Simulation summary

orthorhombic PdSn (110) surface, thickness t = 5.0 Å | r²SCAN+SOC (remark: doubtful: it includes the strain energy of another functional's geometry) | surface energy σ: 1.00 J/m2
Mg2RuGa (P63/mmc), (10-10) surface, 3.7 Å film | r²SCAN+SOC (remark: doubtful: it includes the strain energy of another functional's geometry) | surface energy σ: 1.27 J/m2
Ti2CrZn (110) surface (P4/mmm), thickness t = 8.7 Å | r²SCAN+rVV10 | surface energy σ: 2.54 J/m2
Mg5Pd4Sn (110) surface (P4/mmm), thickness t = 8.8 Å | r2SCAN | surface energy σ: 1.05 J/m2
AuAg5Zn6 (Cmmm), (010) surface, 6.6 Å film | HSE06 (remark: doubtful: it includes the strain energy of another functional's geometry) | surface energy σ: 0.90 J/m2
TiWO3 (C2/m), (001) surface, 13.3 Å film | LDA (remark: doubtful: it includes the strain energy of another functional's geometry) | surface energy σ: 1.31 J/m2
InAlS2 (C2/m), (110) surface, 5.1 Å film | LDA | surface energy σ: 0.34 J/m2
Ag7In6 (R-3m), (10-11) surface, 14.4 Å film | HSE06 (remark: doubtful: it includes the strain energy of another functional's geometry) | surface energy σ: 0.54 J/m2
AgAl5 (10-10) surface (P-3m1), thickness t = 7.4 Å | HSE06 (remark: doubtful: it includes the strain energy of another functional's geometry) | surface energy σ: 0.88 J/m2
Ba3Sc2Bi4 (C2/m), (010) surface, 9.9 Å film | PET-MAD-S 1.6 (machine-learned potential) | surface energy σ: 0.66 J/m2
BaPt2Ga2 (100) surface (P4/nmm), thickness t = 8.9 Å | LDA (remark: doubtful: it includes the strain energy of another functional's geometry) | surface energy σ: 1.10 J/m2
silver zinc phosphate (100) surface (I-4), thickness t = 5.1 Å | r2SCAN | surface energy σ: 0.63 J/m2
Mg2Cd3Se2Te3 (Imm2), (010) surface, 6.7 Å film | LDA (remark: doubtful: it includes the strain energy of another functional's geometry) | surface energy σ: 0.48 J/m2
HfTi2Al4 (101) surface (I4/mmm), thickness t = 8.3 Å | LDA (remark: doubtful: it includes the strain energy of another functional's geometry) | surface energy σ: 1.93 J/m2
Mg2Sn5 (100) surface (P4/mbm), thickness t = 10.4 Å | HSE06 (remark: doubtful: it includes the strain energy of another functional's geometry) | surface energy σ: 0.42 J/m2
Sr2Ag2In (P4/mbm), (100) surface, 8.1 Å film | PET-MAD-S 1.6 (machine-learned potential) | surface energy σ: 0.65 J/m2